MgTiTeO6 (P321)
functional: r²SCAN
ρ: 4.99 g/cm^3
ΔE vs. competing phases: 5 meV/atom
E_coh: 5.16 eV/atom

Zr3Co4Si4 (I4/mmm)
functional: r²SCAN
ρ: 6.63 g/cm^3
ΔE vs. competing phases: 17 meV/atom
E_coh: 5.73 eV/atom
N(EF): 0.58 per eV per atom

Y2Zr4C3N3 (P3m1)
functional: r²SCAN
ρ: 6.41 g/cm^3
ΔE vs. competing phases: 55 meV/atom
E_coh: 7.14 eV/atom
N(EF): 0.15 per eV per atom

CuAlSi2O6 (C2/c)
functional: r²SCAN
ρ: 4.04 g/cm^3
ΔE vs. competing phases: 105 meV/atom
E_coh: 6.01 eV/atom

Ca7SnNb8F48 (Cm)
functional: r²SCAN
ρ: 2.86 g/cm^3
ΔE vs. competing phases: 45 meV/atom
E_coh: 5.27 eV/atom

Ba2LuSi2O2Se4F3 (P4/mmm)
functional: r²SCAN
ρ: 4.33 g/cm^3
ΔE vs. competing phases: 235 meV/atom
E_coh: 5.09 eV/atom

CuGa2O3(OH) (P2_1/m)
functional: r2SCAN+D4
ρ: 5.73 g/cm^3
ΔE vs. competing phases: 18 meV/atom

Sc4SiTe4 (I4/m)
functional: r²SCAN
ρ: 4.84 g/cm^3
ΔE vs. competing phases: 175 meV/atom
E_coh: 4.46 eV/atom
N(EF): 0.43 per eV per atom

Al2GeO4 (Ama2)
functional: r²SCAN
ρ: 3.29 g/cm^3
ΔE vs. competing phases: 139 meV/atom
E_coh: 5.82 eV/atom

Co2NiBeSi4 (R-3m)
functional: r²SCAN
ρ: 5.32 g/cm^3
ΔE vs. competing phases: 32 meV/atom
E_coh: 4.98 eV/atom
N(EF): 0.30 per eV per atom

BaRuO3 (P2_1/m)
functional: r²SCAN
ρ: 6.48 g/cm^3
ΔE vs. competing phases: 16 meV/atom
E_coh: 5.40 eV/atom

BaLaMgAsO6 (F-43m)
functional: r²SCAN
ρ: 6.54 g/cm^3
ΔE vs. competing phases: 88 meV/atom
E_coh: 5.49 eV/atom

Ba16Ag15Sb15PH (Cm)
functional: HSEsol
ρ: 6.49 g/cm^3
ΔE vs. competing phases: 22 meV/atom

Nb4C3 (C2/c)
functional: r2SCAN+rVV10
ρ: 7.69 g/cm^3
ΔE vs. competing phases: -2 meV/atom
E_coh: 7.87 eV/atom
N(EF): 0.38 per eV per atom

WZ AlAs
functional: r²SCAN
ρ: 3.70 g/cm^3
ΔE vs. competing phases: 6 meV/atom
E_coh: 3.85 eV/atom
lab value: AlAs (sphalerite, F-43m): cohesive energy = 172.35 kcal/mol (heat of atomization from formation and evaporation heats); AlAs (zincblende, F-43m): density = 3.717 g/cm³ (300 K)

AgInSiSe4 (I-4)
functional: r²SCAN
ρ: 4.87 g/cm^3
ΔE vs. competing phases: 6 meV/atom
E_coh: 3.39 eV/atom

NaTlIn2Se4 (R-3m)
functional: r2SCAN+rVV10
ρ: 6.38 g/cm^3
ΔE vs. competing phases: 6 meV/atom
E_coh: 3.28 eV/atom

LaIn2 (Imma)
functional: r²SCAN
ρ: 7.17 g/cm^3
ΔE vs. competing phases: -14 meV/atom
E_coh: 3.58 eV/atom
N(EF): 0.43 per eV per atom

BaRhCu2Al2 (P4/nmm)
functional: r²SCAN
ρ: 5.49 g/cm^3
ΔE vs. competing phases: 177 meV/atom
E_coh: 4.10 eV/atom
N(EF): 0.40 per eV per atom

Ta6Mo5Pt (Immm)
functional: r²SCAN
ρ: 14.68 g/cm^3
ΔE vs. competing phases: -28 meV/atom
E_coh: 7.11 eV/atom
N(EF): 0.45 per eV per atom

Co2MnGe (Fm-3m)
functional: r²SCAN
ρ: 8.87 g/cm^3
ΔE vs. competing phases: -44 meV/atom
E_coh: 4.41 eV/atom
N(EF): 0.31 per eV per atom

La3Ta3N8 (Pc)
functional: r²SCAN
ρ: 9.02 g/cm^3
E_coh: 6.87 eV/atom

Ta6Ir2Pt5Sn7 (C2)
functional: r²SCAN
ρ: 12.97 g/cm^3
ΔE vs. competing phases: 13 meV/atom
E_coh: 6.19 eV/atom

MoGa6Al7Sb6As7O (P1)
functional: r2SCAN+rVV10
ρ: 4.76 g/cm^3
E_coh: 3.60 eV/atom